Calculated properties

Compound	System	Theory	Remark	Reverse barrier referenced to the products adsorbed separately [eV]
Langmuir–Hinshelwood step MoOCl4* + B* → MoOCl3* + BCl* on the (110) surface of Mo precovered with 23.2 B per nm²	1.12 nm² cell	rev-vdW-DF2	this method missed its lab check on clean surfaces' barriers; the barrier may be too high, as the path starts above the reactants' lowest state; DFT didn't follow the whole path	2.79
the reaction Sc(cyclo[C(CH2)CHCHCHCH])* → Sc* + cyclo[C(CH2)CHCHCHCH]* on Al/Sc-terminated Al3Sc(111) precovered with 12.1 N per nm²	1.16 nm² cell	r2SCAN+rVV10//rev-vdW-DF2	the same calculation in rev-vdW-DF2 missed its lab check on clean surfaces' barriers; the surface itself rearranges; the layer rearranges into a higher form than its reference, and a lower one may exist; the layer rearranges into a lower form than its reference; the layer has a lower arrangement that the search missed; counts from the reactant's rearranged layer; the top may be too high, as its layer is in a higher form than the reactant's; may include a further rebuilding of the surface	3.19
MoBr_ad → Mo_ad + Br_ad on MoSi2(112) (tetragonal, Si termination, preadsorbed O at 12.1 nm⁻²)	1.24 nm² cell	r2SCAN+rVV10//rev-vdW-DF2	the same calculation in rev-vdW-DF2 missed its lab check on clean surfaces' barriers; the surface itself rearranges; the layer rearranges into a higher form than its reference, and a lower one may exist; an adsorbed atom has sunk below the surface; the layer has a lower arrangement that the search missed; may include a further rebuilding of the surface	0.35
reaction RuF* → Ru* + F* on Ru(0001) precovered with 9.8 NH per nm²	1.02 nm² cell	optB88-vdW//rev-vdW-DF2	the same calculation in rev-vdW-DF2 missed its lab check on clean surfaces' barriers; the layer rearranges into a higher form than its reference, and a lower one may exist; the barrier may be too high, as the path starts above the reactants' lowest state	0.75